Computed values

adsorbate-free wurtzite-structure ZnO(101̄0), ordered monolayer of the sulfonic acid C6H6O3S (R-SO3H → RSO3* + H*, R = phenyl, H* on a surface anion), areal density 2.39 nm⁻², 2-molecule supercell
functional: BEEF-vdW on rev-vdW-DF2 geometries
remark: not checked against measurements
reaction energy per molecule (from the uncoated surface and the gas, negative if favourable): -2.64 eV